Simulation summary

Task: estimate the r²SCAN result for tetragonal MgPd12In3 (space group P4/mmm, #123).
Answer: number of 4d electrons per palladium atom in filled states 9.4, mean energy of the filled palladium 4d states measured from the Fermi level -2.49 eV, number of 5s electrons per indium atom in filled states 1.1, mean energy of the filled indium 5s states measured from the Fermi level -5.96 eV, number of 5p electrons per indium atom in filled states 1.9 and mean energy of the filled indium 5p states measured from the Fermi level -3.62 eV